DFT results

α-Al2O3 (R-3c), vanadium (V, which isn't a vacancy) on Al's site, in its lowest form at each charge by DFT-HSE06 (remark: the supercell may bias an open shell's anisotropy; not checked against measurements) → lowest principal elastic dipole moment at charge -1 and E_F = E_v (positive sign: defect expands the lattice) 5.4 eV, middle principal elastic dipole moment at charge -1, Fermi level at VBM (sign convention: positive expands the crystal) 15.1 eV, highest principal component of the elastic dipole tensor, P_max (charge state -1, Fermi level at the valence band maximum, positive for expansion of the host) 15.1 eV